{"compound": "SrLaCo2N2", "space_group": "P42/nnm", "method": "DFT (r2SCAN)", "compression modulus [GPa]": 113}
{"compound": "BeSi2CN2", "space_group": "#36", "system": "vanadium replacing Be", "method": "the study of a defect (r2SCAN, against HSE06's band edges)", "energy of formation of the defect with the Fermi energy at the gap centre, in the growth limit that favours it [eV]": 2.43}